Simulation summary

Formula	Space group	Functional	c44 [GPa]	ν_VRH	Longitudinal sound velocity v_l (polycrystalline) [km/s]	S-wave velocity of the polycrystalline material [km/s]	θ_D from elastic constants [K]
GaCoGe	F-43m	DFT-PBEsol	50.02	0.355	5.082	2.411	331.9
Al3GaZr2	R-3m	DFT-PBEsol	96.70	0.186	6.792	4.217	537.5